Calculated properties

ligand dissociation Al(CH2CHCH2)(N(CH3)2)* → Al(CH2CHCH2)* + N(CH3)2* on the Al/Rh-terminated (110) facet of RhAl by harmonic transition-state theory on rev-vdW-DF2 (remark: this method missed its lab check on barriers) => log₁₀ of the forward rate constant k_f (s⁻¹) at 200 °C 3.9, log₁₀ of the forward rate constant k_f (s⁻¹) at 300 °C 5.6, log₁₀ of the forward rate constant k_f (s⁻¹) at 400 °C 6.8, log10 of the reverse rate constant in s⁻¹ at 300 °C, per site at unit coverages 10.4
the gas-phase dissociative ionization e⁻ + InFI2 → InI2⁺ + F + 2 e⁻ by r²SCAN-D4//ωB97X-D3(BJ) (remark: not checked against measurements) => thermodynamic energy threshold E_thr at 0 K 11.89 eV
bare NiSi (010) substrate (Pnma axes, b < a, c), surface Ni atom (bonded to 4 Si, and to S of the adsorbate; 0.1 Å above the adsorbate-free surface's top heavy atom) beside reacted SOCl2 (split into OS (on Ni and Si) and 2 × Cl (on Si)), adsorption density 0.89 nm⁻² by PBEsol ΔSCF on r²SCAN+rVV10 geometries (remark: its lab check passed, but had no case like this; the thin slab distorts; the surface is metastable, as it has a lower form; other products may be lower) => Ni 2p3/2 relative binding energy (substrate line set to zero) -0.71 eV
amorphous Ga2O3, O atom (bonded to 3 Ga; 3.38 Å from the defect) at an O vacancy (charge 0; the missing O was bonded to 4 Ga; nearest metals Ga at 1.5 Å, Ga at 1.8 Å, Ga at 2.3 Å, Ga at 2.3 Å and Ga at 3.4 Å) by LAK on r²SCAN geometries (remark: such values missed their lab check; a learned potential made the glass) => electric quadrupole coupling constant C_Q of the O-17 nucleus 5.19 MHz
polar o-HfO2 with 6.25% of the cations replaced by Be and 3.12% of the O sites left vacant as compensation, unstressed, one Hf30Be2O62 SQS, uniform polarization inversion, SA-type oxygen displacement across the cation planes, Pbcm structure on the path by DFT (PBEsol) (remark: the same calculation in r2SCAN+rVV10 missed its lab check; real films switch at far lower fields) => theoretical intrinsic coercivity from the steepest slope of the polarization-reversal path, forward 21.3 MV/cm, homogeneous-switching coercive field from the path's steepest slope, backward 14.5 MV/cm
gaseous ReO3(OMe)⁻, doublet, anion of: methoxotrioxorhenium by ωB97X-D3(BJ) => E_ZPE 1.379 eV
aqueous conversion of [Pb(HPO4)(H2O)3] (distorted pyramidal, with the ion at the apex, singlet, ligand bound by 1 phosphoryl O, protonated at phosphoryl O) to [Pb(HPO4)(H2O)4] (square pyramidal, singlet, ligand bound by 1 phosphoryl O, protonated at phosphoryl O), balanced by liquid water; ligand, in any protonation state: phosphate by PBE0-D3(BJ)/SMD//B3LYP-D4 with no outer waters (remark: not checked against measurements) => change in standard Gibbs free energy at 25 °C 11.7 kJ/mol
gas-phase dissociation TaCl4(OiPr)⁺ → TaCl4⁺ + OiPr by ωB97M-V//ωB97X-D3(BJ) (remark: not checked against measurements) => energy change on dissociation at 0 K 1.74 eV